According to rev-vdW-DF2, the reaction Ir(cyclo[CCHCHCHCH])(CO)2* → Ir(CO)2* + cyclo[CCHCHCHCH]* on Ir(100) (remark: this method missed its lab check; an adsorbate's ring lies on the surface, and has nearly left its metal) has an activation barrier from the adsorbed reactant of 0.75 eV.

According to DFT-r2SCAN, vanadium trialuminide (I4/mmm) (tI8 D0₂₂, shear loading on (001) toward [110], all other stresses relaxed) (remark: not checked against measurements; run without spin, though a magnetic state lies lower at the highest stress; in r2SCAN an instability sets in before the peak) has an engineering shear strain at the peak stress of 24.5 %.

At the HSE06 on r²SCAN geometries level, an ordered alloy with antimony at a site fraction x = 1/4 on the arsenic sublattice of gallium arsenide (F-43m) (charge-neutral Ga4As3Sb cell with P-43m symmetry, under [111] uniaxial tensile stress, remaining stresses zero) (remark: not checked against measurements; a rough estimate, from a coarse k-mesh; earlier instabilities weren't tested) shows an ideal tensile strength (estimated at r2SCAN's peak strain) of 11.7 GPa.

At the optB88-vdW on rev-vdW-DF2 geometries level, an ordered monolayer of the carboxylic acid C13H10O2 (R-COOH → RCOO* + ½ H2, R = biphenyl-4-yl) on bare Pt(111) (5 molecules per nm², 2 per cell) (remark: not checked against measurements) shows a reaction energy per molecule (from the uncoated surface and the gas, negative if favourable) of -1.24 eV.